[r2SCAN] Sc₄GaN₃ (space group P6₃/mmc): formation energy from the elements = -1.78 eV per atom
[r2SCAN] Ti₃ZnB₄ (space group P-6m2): formation energy from the elements = -0.84 eV per atom
[r2SCAN] Fe₃Ni₁₂Zn (space group P4/mmm): formation energy from the elements = -0.13 eV per atom
[r²SCAN+rVV10] LiSi2N3 (space group Cmc21): formation energy from the elements = -1.37 eV per atom
[r2SCAN] ordered Ta₀.₅Nb₀.₅ (space group Cmmm): formation energy from the elements = 0.00 eV per atom
[r2SCAN] tricobalt carbide (space group Pnma): formation energy from the elements = 0.23 eV per atom [lab value: formation enthalpy = 4 kcal/mol (298 K)]
[r2SCAN] MgB2O4 (space group Pbcn): formation energy from the elements = -2.69 eV per atom
[r2SCAN] rosiaite-type lead metaantimonate: formation energy from the elements = -1.55 eV per atom